formula, symmetry, functional, result
Ba6IrBi2, "P2_1/c, No. 14", r²SCAN+rVV10, states at the Fermi level per eV per atom of its element (Ba 5d) 0.25; states at the Fermi level per eV per atom of its element (Ir 5d) 0.066; states at the Fermi level per eV per atom of its element (Bi 6s) 0.004; states at the Fermi level per eV per atom of its element (Bi 6p) 0.084
CrGe (chromium monogermanide), "P2_13, No. 198", r2SCAN, states at the Fermi level per eV per atom of its element (Cr 3d) 0.51; states at the Fermi level per eV per atom of its element (Ge 4s) 0.040; states at the Fermi level per eV per atom of its element (Ge 4p) 0.14